Computed values

Compound & Symmetry & Method & r2SCAN gap without SOC [eV] \\
\hline
(N$_2$H$_6$)(C$_2$O$_2$N$_8$) & P-1, triclinic & r2SCAN & 3.50 \\
Sb2OS2 & P4/nmm & r2SCAN & 0.32 \\
Rb2Y2Te3S & P3m1 & r2SCAN & 1.48 \\
BrCa$_2$N & R-3m, rhombohedral & r2SCAN & 2.80 \\